Computed values

| Formula | Space group | System | Functional | Remark | Result |
|---|---|---|---|---|---|
| Ti₃Ta₃C₄Si₂ | P-3m1 | neutral titanium-on-tantalum antisite defect (Ti_Ta) (3-fold site), 48-atom cell, from the pure elements | DFT-r2SCAN | - | formation energy -0.77 eV |
| MgLa₂Pd₃As₄ (magnesium lanthanum palladium arsenide) | P-4m2 | neutral missing palladium atom (v_Pd) (4-fold site), 40-atom cell, from the pure elements | PET-MAD-S 1.6 (machine-learned potential) | - | formation energy 1.09 eV |
| BeCdSe2 | Pmc21 | (010) surface, 13.9 Å film | DFT-HSE06 | - | computed band gap 2.66 eV |
| Nb3WMn8 | P3m1 | neutral Mn vacancy (site 3 of 4), 36-atom cell | DFT-r2SCAN | - | density of states within about 0.4 eV of the Fermi level 1.286 states/eV per atom |
| Ru₃GaAl₂ intermetallic | Cmmm | (010) slab, 12.6 Å film | r²SCAN+SOC | - | surface energy 2.51 J/m² |
| ZrMo2VS8 | Imm2 | Sc substituting for Mo, 1 in 4 | DFT-r2SCAN | doubtful: it includes the strain energy of another functional's geometry | substitution energy -0.27 eV |
| In4GaAs5 | I-4 | (100) surface, 4.7 Å film | HISS | doubtful: it includes the strain energy of another functional's geometry | surface energy 1.09 J/m² |
| Ti5In2Sb | I4/mmm | - | WC | doubtful: it includes the strain energy of another functional's geometry | formation energy -0.30 eV per atom |
| delafossite ScCuO₂ | R-3m | tin at the scandium position (Sn_Sc), 1 in 13 | DFT-r2SCAN | - | lattice constant a 3.234 Å; lattice constant c 17.06 Å; mean distance from the doped site to its 6 nearest neighbours 2.215 Å; change in volume per atom 1.268 % |
| NbWMo₂Se₈ (niobium tungsten molybdenum selenide) | Cm | neutral tungsten-on-molybdenum antisite defect (W_Mo) (site 2 of 2), 24-atom cell | r²SCAN+rVV10 | - | mean outward shift of the defect site's first shell of neighbours -0.001 Å; largest shift of a host atom 0.007 Å |
| Rb₂CoF₄ (rubidium cobalt fluoride) | I4/mmm | - | DFT-r2SCAN | - | net magnetic moment 0.43 μB per atom |
| ZnGa₂SSe₃ | P1 | mercury at the zinc position (Hg_Zn), 1 in 5 | DFT-r2SCAN | - | substitution energy 1.27 eV |
| ZnCdSiF₈ | Cm | - | PET-MAD-S 1.6+D3(BJ) (machine-learned potential) | - | shear modulus (Hill average) 26.15 GPa; Young's modulus (Hill average) 71.48 GPa; highest zone-centre vibration of the computed cell 776.0 cm⁻¹; Poisson's ratio (Hill average) 0.367; longitudinal speed of sound in a polycrystal 5.054 km/s; transverse speed of sound in a polycrystal 2.317 km/s |
| Ca₅PdAu₄ intermetallic | P4/mmm | (110) slab, 7.5 Å film | DFT-PBEsol | - | work function 2.95 eV |
| YCuIn₅ intermetallic | P4/mmm | neutral missing yttrium atom (v_Y), 28-atom cell | HSEsol | - | density of states within about 0.4 eV of the Fermi level 0.404 states/eV per atom |
| K₄ZnSb₂ (potassium zinc antimonide) | R-3m | (10-10) slab, 5.1 Å film | DFT-r2SCAN | - | ionization potential 1.94 eV |